Calculated properties

When Si on P's site in zinc-blende GaP (F-43m) (with the pure elements as reservoirs) is calculated with rev-vdW-DF2 with HSE06 band edges (remark: not checked against measurements), the formation energy with Fermi level in mid gap is 1.25 eV and the most stable charge with Fermi level in mid gap is -1 e. We ran r²SCAN on the F-for-O substitution in amorphous Ga-Zn oxide with 5 Ga to every 1 Zn (at an O site originally bonded to Ga at 1.82 Å, Ga at 1.84 Å, Ga at 1.95 Å, Fermi level at the conduction band minimum, against ½F2 and ½O2) (remark: a learned potential made the glass; not checked against measurements; one site in one model; may include the glass's own relaxation; the ion has left its site, so it's more like an interstitial near a neutral vacancy) and found that its formation energy (charge -1) is 0.47 eV. When the gas-phase reaction NiHI → Ni + HI is calculated with transition-state theory on PBE0-D3(BJ) (remark: not checked against measurements; the saddle lies below the separated products; spin-orbit coupling is treated only roughly; a ground state's spin is unsure), the log10 of the high-pressure rate constant in s⁻¹ (200 °C) is -6.8, the log10 of the high-pressure rate constant in s⁻¹ (300 °C) is -3.0 and the log10 of the high-pressure rate constant in s⁻¹ (400 °C) is -0.4. We ran r²SCAN on a Ga atom (neighbours O at 1.81, 1.93, 1.97, 1.98 and 2.00 Å; nearest metal Zn at 3.09 Å; 3.71 Å from the defect) at interstitial H (charge +1; as a hydroxyl; nearest metals Zn at 2.4 Å, Zn at 2.5 Å, In at 2.7 Å, Ga at 2.7 Å and Zn at 2.8 Å) in amorphous phase of InGaZnO4 (3 K/ps quench) (remark: not checked against measurements; a learned potential made the glass; includes a lasting rearrangement of the glass; without the cell's charged background, about 0.2 eV higher per unit of positive charge; with the core hole its sign may differ) and found that its initial-state Ga 1s binding-energy shift (relative to its element's mean in the defect-free film) is -0.52 eV and its initial-state Ga 1s binding-energy shift (relative to the same atom without the defect) is -0.27 eV. We ran rev-vdW-DF2 on the reaction CH3CH2CH2* → CH3CHCH2* + H* on Al/Ni-terminated NiAl(110) (remark: this method missed its lab check) and found that its activation barrier from the adsorbed reactant is 0.67 eV. When the reaction Ru(chd)(CO)3 → RuC9H8O3(NH2)* (in which the surface's Si-N bond parts, with what it took from the surface in brackets; Ru(chd)(CO)3 = tricarbonyl(1,3-cyclohexadiene)ruthenium) at a full inhibitor layer of acetylacetone (enol) (bound by Hacac + NH2* → C5H7O2* + NH3; 3.4 per nm²) on amorphous Si3N4 with 4.3 NH2 and 4.3 NH per nm² (1.16 nm² cell, gas at 10 Pa) is calculated with transition-state theory on r²SCAN+rVV10 (remark: not checked against measurements; from a constrained structure, not a true saddle; its edge-sharing tetrahedra may be unusually reactive; one patch of a glass that a learned potential made; the slab has a lower form; with estimated vibrations), the log10 of the prefactor of the reaction from the adsorbed state in s⁻¹ (250 °C) is 11.2 and the log10 of the rate constant of the reaction from the adsorbed state in s⁻¹ (250 °C) is -31.9. When the reaction O-[C6H11]* + HfCl4 → O-HfCl3* + [C6H11]Cl at a full inhibitor layer of 3-hexyne (bound by hexyne + H* → C6H11*; 2.7 per nm²), less one molecule per cell, on amorphous TiO2 with 4.1 OH per nm² (1.46 nm² cell) is calculated with rev-vdW-DF2//r²SCAN+rVV10 (remark: not checked against measurements; one patch of a glass that a learned potential made; the separated products may be too high), the reaction energy (from the separated reactants to the separated products) is -0.09 eV. When an In_{Mg} center in normal spinel Al2MgO4 (with the pure elements as reservoirs) is calculated with r²SCAN with HSE06 band edges (remark: not checked against measurements), the formation energy with Fermi level in mid gap is 3.47 eV and the most stable charge with Fermi level in mid gap is 1 e. When the band of the Ge-H stretch of GeH bonded to three Ge (4 modes per cell) on 2×1-reconstructed (100) face of germanium with each row consisting of identically oriented OH–Ge–Ge–H dimers (1.3 nm² cell) is calculated with r²SCAN+rVV10, the harmonic wavenumber (intensity-weighted mean) is 2072 cm-1, the anharmonic wavenumber (Morse estimate) is 1991 cm-1 and the harmonic wavenumber with D in place of H is 1475 cm-1. We ran rev-vdW-DF2//r²SCAN+rVV10 on the reaction SbH3(g) → SbH2* + H* (dissociative adsorption) at the two atoms of one dimer (bare Ge and bare Ge) on otherwise hydrogen-covered silicon (001)-(2×1) surface (2.36 nm² cell) (remark: not checked against measurements) and found that its adsorption energy before reaction (negative if bound) is -0.66 eV and its reaction energy (from the separated reactants to the product) is -1.92 eV. When the aqueous oxidation of the Ge-Ge bond of GeF3-GeH3 (a cluster model of germanium) by peracetic acid (3 further explicit waters, etchant at 1 mol/L, multistep oxidation) is calculated with r²SCAN-D4/SMD//B3LYP-D4 (remark: this method missed its lab check), the Gibbs energy of the product complex relative to the separated reactants (25 °C) is -377.4 kJ/mol. When TiN (Fm-3m) (under a constant hydrostatic pressure of 4 GPa, in tension along [100], other stresses relaxed, stress and strain counted from the hydrostatic state) is calculated with RPBE, the true tensile stress (at 1% tensile strain) is 5.15 GPa, the true tensile stress (at 2.5% tensile strain) is 11.7 GPa, the true tensile stress (at 5% tensile strain) is 20.2 GPa and the true tensile stress (at 7.5% tensile strain) is 26.2 GPa. We ran scalar-relativistic r²SCAN on an isolated system of one neutral nitrogen atom and one neutral manganese atom (lowest electronic state found, the interaction energy over the bare nuclei's repulsion) (remark: not checked against measurements) and found that its screening function (0.4 Å apart) is 0.116, its screening function (0.45 Å apart) is 0.0951, its screening function (0.5 Å apart) is 0.0766, its screening function (0.6 Å apart) is 0.0479, its screening function (0.7 Å apart) is 0.0292 and its screening function (0.8 Å apart) is 0.0177. When interstitial K in amorphous Al2O3 (Fermi level at mid-gap) is calculated with r²SCAN+rVV10 on r²SCAN geometries (remark: not checked against measurements; a learned potential made the glass), the most stable charge state is 1 e. We ran RPBE on a carbon dangling bond (C on a top-layer Si site, with three C neighbors) near the interface between SiO2 and the polar faces of 4H-SiC (model 4) (0.9 Å into the 4H-SiC from interface 1, the Si face, (0001), of 4H-SiC against SiO2, total charge 0, reaction: C• + HF → C-F + H) (remark: one path at one site in one model; not checked against measurements) and found that its forward barrier is 2.47 eV, its reverse barrier is 0.68 eV and its reaction energy (final less initial state) is 1.79 eV. We ran r²SCAN+rVV10 on HfO2 in the tetragonal P42/nmc structure with Mn replacing 9.38% of the cations, charge-balanced by vacancies on 4.69% of the O sites (stress-free, one quasi-random Hf29Mn3O61 cell) (remark: the tetragonal cell is distorted, and is tetragonal only on average) and found that its volume per cation site is 32.68 Å³ and its net spin moment of the cell (from a start with parallel spins) is 15 μB. We ran r²SCAN+rVV10 on the reaction Cu* + CH3COOH(g) → Cu(CH3COO)(g) + 0.5 H2(g) at the added Cu atom (originally bonded to 3 Cu) on Cu(111) with an adatom (1.37 nm² cell) (remark: not checked against measurements) and found that its overall reaction energy per atom removed is 2.24 eV. When GaAuCa (Pnma, No. 62) (r2SCAN structure, axes b < a < c) is calculated with r²SCAN + SOC, the mean Fermi velocity is 5.63 ×10⁵ m/s. We ran transition-state theory on rev-vdW-DF2//r²SCAN+rVV10 on tris(dimethylamino)silane adsorbed on a full inhibitor layer of (dimethylamino)trimethylsilane (bound by SiMe3(NMe2) → SiC5H14N* + ½ H2; 2.0 per nm²) on W (110), bare (1.48 nm² cell, gas at 10 Pa) (remark: not checked against measurements; with estimated vibrations) and found that its log10 of the equilibrium fractional coverage by the intact molecule, ignoring reactions (250 °C) is -9.6. We ran r²SCAN+rVV10 on wurtzite AlN with Si on 18.8% of the cation sites and compensating vacancies on 6.25% of the cation sites (stress-free, one quasi-random Al36Si9N48 cell) and found that its mean Bader charge of Al is 2.50 e, its mean Bader charge of Si is 3.16 e and its mean Bader charge of N is -2.47 e. When CH3NCH2 on Si-terminated RhSi(011) (MnP prototype, axes b < a < c) is calculated with RPBE//rev-vdW-DF2 (remark: the same calculation in rev-vdW-DF2 missed its lab check), the adsorption energy (negative if bound) is -0.75 eV and the formation energy (against CH4(g), NH3(g) and H2(g)) is 2.56 eV. When a vacuum-separated HfO2 (001) slab containing 6 cation planes and constructed from the tetragonal structure (space group P42/nmc) (indexed on a 3.6 × 3.6 × 5.2 Å cell, with 1 H2O taken up on each face per 25 Å² cell) is calculated with r²SCAN+rVV10 (remark: not checked against measurements; the film left that phase as it relaxed, and what it became depends on the search; sensitive to the arrangement of H), the magnitude of the difference between its faces' vacuum levels is 0.00 eV. We ran r²SCAN + SOC + Boltzmann transport with a constant mean free path on BaHg (Pm-3m) (r2SCAN structure) (remark: the same calculation in r2SCAN missed its lab check; the mean Hall coefficient's sign depends on the scattering that is assumed) and found that its ordinary weak-field Hall coefficient at 295 K (negative if electron-like) is 1.59 ×10⁻¹⁰ m³/C. When the gas-phase dissociation MoCpH2⁺ (rearranged) → MoCpH + H⁺ is calculated with ωB97M-V//ωB97X-D3(BJ) (remark: not checked against measurements; a ground state's spin is unsure), the dissociation energy at 0 K is 9.62 eV.